DFT results

clean (100) surface of TiN, reaction W(CO)6 → W(CO)5* + CO* at a full inhibitor layer of butanethiol (bound by BuSH → C4H9S* + ½ H2; 5.6 per nm²), less one molecule per cell,, 1.78 nm² surface unit cell, gas-phase pressure of 10 Pa; transition-state theory on r2SCAN+rVV10 (remark: not checked against measurements; an unconfirmed saddle; other bonds change too; the reference layer relaxed to a lower form; with estimated vibrations); log10 of the reverse rate constant in s⁻¹ (250 °C) -0.4
amorphous In-Ga-Zn oxide (In:Ga:Zn = 4:2:3), In atom (bonded to 5 O; to 6 O without the defect; 3.65 Å from the defect) at interstitial H (charge +1; as a hydroxyl; nearest metals Zn at 2.2 Å, Zn at 2.6 Å, In at 2.6 Å, In at 2.7 Å and In at 2.8 Å); r²SCAN (remark: not checked against measurements; a learned potential made the glass; without the cell's charged background, about 0.2 eV higher per unit of positive charge; with the core hole its sign may differ); initial-state In 1s binding-energy shift (relative to its element's mean in the defect-free film) 0.38 eV; initial-state In 1s binding-energy shift (relative to the same atom without the defect) 0.15 eV
amorphous In-Ga-Zn oxide (In:Ga:Zn = 10:1:1), In atom (bonded to 6 O; 3.97 Å from the defect) at interstitial H (charge -1; as H on metal; nearest metals In at 1.8 Å, In at 2.1 Å, In at 2.9 Å, In at 2.9 Å and In at 3.2 Å); LAK on r2SCAN geometries (remark: such values missed their lab check, which had only other elements; a learned potential made the glass; usually not the lowest form at this charge); quadrupole coupling C_Q of ¹¹⁵In -209 MHz
Mo in place of one Rh atom 4.3 Å below the Al/Rh-terminated RhAl(110) surface; r2SCAN+rVV10 on rescaled rev-vdW-DF2 geometries (remark: the same calculation in rev-vdW-DF2 missed its lab check on pure metals); substitution energy (Mo taken from solid Mo, Rh returned to solid Rh) 2.86 eV
amorphous In-Ga-O with In:Ga = 1:2, Ga atom (neighbours O at 1.86, 1.87, 1.88, 1.94 and 2.35 Å; nearest metal Ga at 3.10 Å; 2.8 Å from the defect) at interstitial H (charge 0; as H on metal; nearest metals Ga at 2.0 Å, Ga at 2.7 Å, Ga at 2.8 Å, Ga at 3.0 Å and Ga at 3.1 Å); LAK on r2SCAN geometries (remark: a learned potential made the glass; the isotropic part lacks core polarization; this form is never the stable one in HSE06); isotropic ⁶⁹Ga hyperfine coupling -21.1 MHz; principal ⁶⁹Ga hyperfine value (smallest in size) -19.7 MHz; principal ⁶⁹Ga hyperfine value (middle in size) -21.7 MHz; principal ⁶⁹Ga hyperfine value (largest in size) -21.9 MHz
beta-Si3N4 (P63/m), interstitial Rh, net spin 1 μB at charge 0 and 0 μB at charge -1; HSE06 (remark: such values missed their lab check); relaxation energy (charge 0, from the geometry of charge -1) 1.05 eV; Huang Rhys factor (charge 0, from the geometry of charge -1) 48; effective phonon energy (charge 0, along the 0/-1 configuration coordinate) 18 meV; relaxation energy (charge -1, from the geometry of charge 0) 1.23 eV; Huang Rhys factor (charge -1, from the geometry of charge 0) 48; effective phonon energy (charge -1, along the 0/-1 configuration coordinate) 22 meV
Ga(NEt2)3 adsorbed on α-cristobalite SiO2(101) with 4.9 single silanols per nm², coverage 0.61 per nm², reacted: GaC12H31N3 (with H from the surface, on O); rev-vdW-DF2//r2SCAN+rVV10 (remark: the same calculation in r2SCAN+rVV10 missed its lab check; counts from the monomer, though the vapour can be largely dimers; other products may be lower); reactive adsorption energy from the gas (negative if exothermic) -2.45 eV
tungsten segregated at the Mo(110)∥Si-terminated 3C-SiC(111) coincidence interface, solute coverage 1 atom per 0.84 nm², 6:5 coincidence cell, 19.5° rotation, SiC strained 2.3% and 0.2%; PBEsol (remark: the same calculation in r2SCAN missed its lab check; an idealized interface, with no sites tried inside the SiC); Rice-Wang change in the work of separation per solute atom (negative if embrittling) (solute on the Mo fracture surface) -0.01 eV
alpha-Al2O3 (R-3c), Tc on Al's site, charge -2; r²SCAN (remark: such values missed their lab check); initial-state O 1s binding-energy shift from the perfect crystal (mean over 3 atoms 2.1 Å from the defect's centre, the lower in value of 2 sorts there) -1.54 eV; initial-state O 1s binding-energy shift from the perfect crystal (mean over 3 atoms 2.1 Å from the defect's centre, the higher in value of 2 sorts there) -1.28 eV; initial-state O 1s binding-energy shift from the perfect crystal (mean over 3 atoms 3.3 Å from the defect's centre) -0.75 eV; initial-state O 1s binding-energy shift from the perfect crystal (one atom 4.3 Å from the defect's centre) -0.96 eV
amorphous In-Ga-Zn oxide (In:Ga:Zn = 1:3:2), Ga atom (bonded to 4 O; 2.93 Å from the defect) at interstitial H (charge -1; as H on metal; nearest metals Ga at 1.6 Å, Zn at 2.0 Å, Ga at 2.6 Å, Ga at 2.9 Å and Ga at 3.0 Å); r²SCAN (remark: such values missed their lab check; a learned potential made the glass; usually not the lowest form at this charge); quadrupole coupling C_Q of ⁷¹Ga 17.7 MHz; field-gradient asymmetry η 0.45
LiRhIn2 (Fm-3m, No. 225), no grain boundaries, completely diffuse surface scattering, orientation average; PBEsol + a Boltzmann size-effect model (remark: not checked against measurements; its bulk resistivity comes from a calculation that missed its lab check); square-wire resistivity at 295 K (5 nm wide) 26.3 μΩ cm; square-wire resistivity at 295 K (10 nm wide) 17.2 μΩ cm; square-wire resistivity at 295 K (20 nm wide) 12.5 μΩ cm; square-wire resistivity at 295 K (50 nm wide) 9.86 μΩ cm
monoclinic zirconia, Mn-on-Zr substitution (Mn_Zr), global-minimum configuration found for each charge state; r²SCAN (remark: the supercell may bias an open shell's anisotropy; not checked against measurements); slope of the formation energy with tensile biaxial strain in the (001) plane (charge -2, Fermi level at the valence band top) -96 meV/%; slope of the formation energy with tensile strain under uniaxial stress along [100] (charge -2, Fermi level at the valence band top) -90 meV/%
Co-decorated Σ5 (210)[001] symmetric tilt GB in face-centred cubic Rh, substituted for Rh, areal solute concentration 1.24 atoms/nm²; r2SCAN + Landauer transport (remark: this method missed its lab check on pure metals' clean boundaries; what a magnetic solute adds depends strongly on the functional; may not be converged); specific resistance added to the clean boundary's 0.043 fΩ m²; specific resistance 0.352 fΩ m²; mean electron reflection probability 45.3 %; Landauer conductance per area 1.289 ×10¹⁵ S/m²
hydrolysis of the Sn–N bond by liquid water in the Sn(OH)3-NHSn(OH)3 cluster model of an oxidized tin nitride surface, +3 explicit H2O, pure H2O, hydrolysis; r2SCAN-D4/SMD//B3LYP-D4 (remark: this method missed its lab check; includes the metal's uptake of water; the metal may hold too few waters; forms with a further bridge, which can be much lower, were left out); Gibbs energy of the reactant complex relative to the separated reactants (25 °C) -109.7 kJ/mol; Gibbs energy of the transition state relative to the separated reactants (Sn-N breaks, 25 °C) -54.2 kJ/mol; Gibbs energy of the product complex relative to the separated reactants (25 °C) -110.9 kJ/mol
monoclinic hafnium oxide (P21/c, No. 14), interstitial Ta atom (Ta_i), charge +2, spin 1/2, about C1 symmetry, nucleus: O with 1 Ta at 2.12 Å and 4 Hf at 2.13 to 2.44 Å, 2.12 Å from the atom with the most spin; DD-PBE0 on HSE06 geometries (remark: the sign means little, as η is near 1); quadrupole coupling eQVzz/h of ¹⁷O 2.00 MHz
gas-phase EI fragmentation pathway CoCl2(OH) + e⁻ → CoCl(OH) + Cl⁺ + 2e⁻; B2GP-PLYP-D3(BJ)//ωB97X-D3(BJ) (remark: not checked against measurements); thermochemical threshold energy at 0 K 14.70 eV
Rh6Sn5B2 (P-62m, No. 189), crystal structure from r2SCAN; r2SCAN + Boltzmann transport with a constant mean free path (remark: not checked against measurements); transverse orbital magnetoresistance Δρ/ρ (averaged over three axes, with field times mean free path at 100 T nm) 3.6 %; transverse orbital magnetoresistance Δρ/ρ (averaged over three axes, with field times mean free path at 1000 T nm) 81 %; longitudinal orbital magnetoresistance Δρ/ρ (averaged over three axes, with field times mean free path at 100 T nm) 1.9 %; longitudinal orbital magnetoresistance Δρ/ρ (averaged over three axes, with field times mean free path at 1000 T nm) 19 %
S on the Ti site at the (011) twin boundary in C54 TiSi2, substituting on the most compressed Ti site, one solute atom per 1.13 nm², with a the shortest axis and c the longest; r²SCAN (remark: not checked against measurements); segregation energy from a substitutional site in bulk TiSi2 (negative if bound) -0.18 eV
(111) surface of silicon with every outermost atom terminated by a single hydrogen atom, etch step (*Si)GeH2(OH) → *SiH + GeH(OH)(g) (GeH(OH) leaving), computational cell spanning 1.15 nm² in the surface plane; rev-vdW-DF2//r2SCAN+rVV10 (remark: r2SCAN+rVV10 missed its lab check on desorption); reaction energy (to the separated products) 1.24 eV; desorption energy of the gaseous product 0.32 eV
an O vacancy holding one H in amorphous InGaZnO4 (cooled at 3 K/ps), Fermi level at the conduction band minimum, against ½O2 and ½H2; HSE06 (relaxed in HSE06) (remark: a learned potential made the glass; not checked against measurements); standard deviation over sites of the formation energy (charge +1) 0.43 eV
the reaction CCHCHCHC* → CCHCHCC* + H* on Mo(110); r2SCAN+rVV10//rev-vdW-DF2 (remark: the same calculation in rev-vdW-DF2 missed its lab check); activation barrier from the adsorbed reactant 0.59 eV
polar o-phase (Pca21) Hf0.5Zr0.5O2 (001) film with 6 layers of metal ions and vacuum on both sides, polar axis c, Hf and Zr in alternate planes, with 2 × (O replaced by NH) on each face per 26 Å² cell, faces named by its polarization as cut; LDA on r2SCAN+rVV10 geometries (remark: not checked against measurements; the film left that phase as it relaxed, and what it became depends on the search); excess energy per surface area (mean of both faces, relative to the crystal and free NH3 and H2O at 0 K) 2.848 J/m²; energy relative to the bulk monoclinic (P21/c) phase and free NH3 and H2O at 0 K 827.2 meV per cation
RuCl(CO)2* fragmentation step giving RuCl(CO)* + CO* on an Ru(0001) slab; r2SCAN+rVV10//rev-vdW-DF2 (remark: the same calculation in rev-vdW-DF2 missed its lab check); activation barrier from the adsorbed reactant 0.10 eV
fluorinated β-Ga2O3 (010) surface with an F coverage of 11.6 nm⁻², reaction Ga* + 3 F* + H2O(g) → Ga vacancy + GaF2(OH)(g) + HF(g) at a top Ga atom (originally bonded to 3 F and 2 O), simulation cell with a 1.37 nm² cross-section parallel to the surface; ωB97M-V//r2SCAN+rVV10 (remark: r2SCAN+rVV10 missed its lab check on which materials etch; the surface is metastable, as it has a lower form); overall reaction energy per atom removed 5.07 eV